Computed values

| Crystal | Symmetry | Case | Functional | Remark | Result |
|---|---|---|---|---|---|
| Li4Pd3Ga | Im-3m | (211) surface | r²SCAN | - | work function 3.46 eV |
| monoclinic La₂WN₃ (lanthanum tungsten nitride) | C2/m | (010)-oriented surface | r²SCAN | - | work function 1.95 eV |
| BiZrO4 | P2/c | - | G0W0 from r2SCAN (with r2SCAN's spin-orbit coupling added) | - | theoretical least direct gap by G0W0 with spin-orbit coupling 1.31 eV; theoretical excess of the least direct gap over the band gap by G0W0 with spin-orbit coupling 0.24 eV |
| monoclinic Ga₂Se₃ | - | As_{Se} defect | the study of a defect (r2SCAN, against HSE06's band edges, with one trapped carrier's self-interaction removed) | - | defect's formation energy in mid-gap, under the growth that favours it 0.56 eV |
| monoclinic MoGeAs(20-1) surface | C2/m | - | PET-MAD, on structures that it relaxed and DFT didn't | on (20−1), next to Mo | barrier to splitting gaseous H2 by a learned potential, which relaxed the structures 0.093 eV; barrier to splitting adsorbed H2 by a learned potential, which relaxed the structures 0.31 eV; transition-state energy for splitting H2 by a learned potential, which relaxed the structures 0.09 eV; energy of H2's fragments side by side by a learned potential, which relaxed the structures 0.03 eV |
| orthorhombic Sc₂TaC₃ (scandium tantalum carbide) | Immm | (103)-oriented surface | r²SCAN | - | surface energy 1.56 J/m² |
| Al2BiAs | I-42d | Mn on Al's site | the study of a defect in HSE06 (with r2SCAN's lattice and size correction) | - | defect's acceptor level by HSE06, above the valence-band top 0.30 eV; defect's deepest level by HSE06, from the nearer band edge 0.30 eV |
| famatinite Cu3SbS4 | I-42m | neutral Cu vacancy, Cu-rich | r²SCAN | - | defect formation energy 0.66 eV |
| melilite-type Ba₂CuGe₂O₇ | - | - | r²SCAN | - | shear modulus 35 GPa; Young's modulus 91 GPa |
| orthorhombic La₃ZnO (lanthanum zinc oxide) | Imma | - | r2SCAN+rVV10 | - | volume 24.9 Å³ per atom |
| Gd3InSi | Cmmm | (131) surface | r²SCAN | - | surface energy 1.08 J/m² |
| Lu2Mn3Sb3O14 | C2/m | - | r2SCAN+U | - | energy of formation -2.31 eV per atom |
| trigonal CaAg₂Te₂ (calcium silver telluride) | P-3m1 | - | r2SCAN+rVV10 | - | volume 27.0 Å³ per atom |
| orthorhombic MgNiSiO₄ | Imma | neutral v_{Ni} defect | r2SCAN+U | - | change of the net moment by a vacancy 0.49 μB |
| orthorhombic Sc₂Rh₅Te (scandium rhodium telluride) | Pbam | - | r²SCAN | - | energy of formation -0.82 eV per atom |
| monoclinic Nd₄Au₅Zn₃ intermetallic | Pm | - | r²SCAN | - | density 11.05 g/cm³; energy above competing phases 6 meV/atom; states at Fermi level 0.56 per eV per atom |